Formula, Space group, Case, Method, Remark, Result
gaseous ReMe4, -, name: tetramethylrhenium, binary-encounter-Bethe (BEB) theory on G0W0 levels//ωB97X-D3(BJ), not checked against measurements, electron-impact TICS at 8 eV 0.533 Å²; electron-impact TICS at 10 eV 1.29 Å²; electron-impact TICS at 12 eV 2.49 Å²; electron-impact TICS at 15 eV 5.14 Å²; electron-impact TICS at 20 eV 10.2 Å²; electron-impact TICS at 30 eV 16.7 Å²
Si-H bond scission in Si(SiH₃)(OH)₂-H by F⁻ and NH₄⁺ in aqueous solution (model of silicon), -, "3 more waters included explicitly, 1 mol dm⁻³ etchant with its components already associated, proceeds associatively", DLPNO-CCSD(T)/CBS//B3LYP-D4 plus ωB97M-V/SMD solvation, this method missed its lab check, "ΔGRC relative to isolated reactants (T = 25 °C) 17.2 kJ/mol; ΔG of TS1 for Si-F bond formation at 25 °C with respect to the separate reactants 38.9 kJ/mol; ΔG of the adduct intermediate with respect to the separate reactants at 25 °C 30.7 kJ/mol; Gibbs free energy ΔG at 25 °C of the second transition state, in which the Si–H bond breaks and hydrogen is transferred, referenced to infinitely separated reactants 69.8 kJ/mol; Gibbs energy ΔG of the post-reactive complex relative to the reactants at infinite separation (25 °C) -65.0 kJ/mol"
amorphous-phase InGaZnO₄, -, "reaction Zn-O + CH3OH → Zn-OCH3 + H-O of one molecule with one Zn-O bond, attack on Zn in one ZnO4 unit, breaking a representative 2.01 Å bond to O with 2 Zn and 2 In neighbors at 107°, 118° and 127° to that bond", rev-vdW-DF2 on r2SCAN+rVV10 geometries, the same calculation in r2SCAN+rVV10 missed its lab check on reaction energies; a learned potential made the glass; other bonds change too; the search is unsure in glasses with a metal; the molecule falls apart with no barrier; includes a lasting rearrangement of the glass, E(product) − E(empty glass) − E(free molecule) 2.30 eV
θ-alumina, "C2/m, #12", "Ga-vacancy pair (Ga_Al–V_O), charge -1, spin 1/2, on the Al site with 4 O at a mean 1.77 Å and the O site with 3 Al at a mean 1.79 Å, about C1 symmetry, nucleus: O with 3 Al at 1.75 to 1.86 Å, 3.37 Å from the atom with the most spin", HSE06, -, isotropic part of the ¹⁷O hyperfine tensor -34.9 MHz; ¹⁷O anisotropic hfi parameter (A∥ − a)/2 -2.35 MHz; e²qQ/h for ¹⁷O 4.10 MHz; asymmetry parameter η 0.05; net unpaired spin inside the atomic Voronoi polyhedron 0.023 electrons; spin-up minus spin-down s occupation in the atom's PAW sphere 0.004 electrons
amorphous In-Ga-Zn-O (In:Ga:Zn = 4:1:1), -, "In atom (bonded to 5 O; 3.25 Å from the defect) at interstitial H (charge +1; as a hydroxyl; nearest metals Zn at 2.5 Å, In at 2.6 Å, In at 2.6 Å, In at 3.3 Å and Zn at 3.4 Å)", r²SCAN, "not checked against measurements; a learned potential made the glass; without the cell's charged background, about 0.2 eV higher per unit of positive charge; with the core hole its sign may differ", In 1s XPS binding energy shift (initial-state approximation) referenced to the mean of all In sites in the defect-free film 0.05 eV; initial-state In 1s core-level shift (CLS) from the same atom's binding energy in the pristine structure 0.02 eV
gaseous InBr3(C2H4)⁻, -, "doublet, in loosely held pieces, anion of: tribromo(ethylene)indium", ωB97X-D3(BJ), -, In Hirshfeld charge 0.22 e; lowest Br Hirshfeld atomic charge -0.40 e; highest Hirshfeld charge on any Br atom -0.36 e; Hirshfeld spin population ρ_spin(In) 0.63; unpaired spin population on each bromine from Hirshfeld analysis 0.12
reaction NiCp(NO)* → Ni(NO)* + (Cp)* on Ni-terminated δ-Ni2Si(100) (axes b < a < c) precovered with 13.4 Si per nm², -, cell cross-section 1.05 nm^2, RPBE//rev-vdW-DF2, "the barrier may be too high, as the path starts above the reactants' lowest state; the surface itself rearranges; DFT didn't follow the whole path", apparent activation energy relative to the gas-phase reactant 0.08 eV
ferroelectric orthorhombic hafnium oxide, -, "Si-O pair (Si_Hf–Oᵢ), charge +1, C1 symmetry, local vibrational mode: the only one, mainly a stretch of O-O", r²SCAN, "its lab check passed, but had no case like this", harm. freq. 1091 1/cm; ω_harm (¹⁶O→¹⁸O at defect O) 1060 1/cm; harmonic wavenumber after ¹⁶O → ¹⁸O isotope substitution at an O site 1.34 Å from the defect O atom 1061 1/cm
amorphous ternary oxide containing indium and gallium in a mole ratio of 2 to 1, -, "O atom (bonded to 3 In and 1 Ga; to 2 In and 1 Ga without the defect; 2.65 Å from the defect) at an O vacancy holding one H (charge -1; as H on metal; the missing O was bonded to 1 In and 2 Ga; nearest metals In at 1.7 Å, Ga at 1.9 Å, Ga at 2.4 Å, In at 3.2 Å and Ga at 3.4 Å)", HSE06 on r2SCAN geometries, "such values missed their lab check; a learned potential made the glass; it may ionize in a larger cell; metals trap two of the electrons, and in HSE06 such forms are almost never as stable as charge +1", ¹⁷O C_Q 2.85 MHz
AlTi₂N, "P6₃/mmc, #194", "Sb diffusing by the vacancy mechanism, substitutional on the Al site, paired with V_Al", RPBE on r2SCAN geometries, the same calculation in r2SCAN missed its lab check; diffusion in real samples may be far faster, Q with thermal equilibrium vacancies (relative to bulk Al) 3.30 eV
amorphous SiO2 between W(110) electrodes with 1.8 more O per nm², -, O atom (bonded to 1 Si at 1.60 Å and 1 Al at 1.72 Å with an angle of 123°; bonded to the added Al; 4.2 Å into the amorphous SiO2 from the electrode's outer plane) at Al on Si's site (3.0 Å into the amorphous SiO2 from the electrode's outer plane) in a stack, PBEsol ΔSCF on r2SCAN geometries, "atoms' shifts narrowly missed their lab check; one small model of the interface; the stack has a lower, rebuilt form; includes a wider rearrangement of the stack; the shift's zero is unsure by a few tenths of an eV", O 1s core-level shift relative to the mean binding energy 3 to 5.5 Å from the metal in defect-free amorphous SiO₂ -1.23 eV; initial-state binding-energy shift ΔE_init of O 1s w.r.t. the site average in pristine a-SiO₂ at a distance of 3 to 5.5 Å from the metal -1.13 eV; final-state contribution to the O 1s core-level shift relative to the average line 3 to 5.5 Å from the metal in defect-free amorphous SiO₂ -0.10 eV
(2×1)-reconstructed Si(100) surface with each dimer atom capped by a single F, -, "etch step (*Si)2SiF2 + Cl2(g) → (*Si)SiClF2 + *SiCl (Cl2 breaking the Si-Si back bond; once the site has reacted with 1 F2), supercell cross-section 1.18 nm²", r2SCAN+rVV10, not checked against measurements, "reactant adsorption energy (negative if bound) -0.24 eV; ΔE_rxn (separated reactants → product, best site found) -2.88 eV"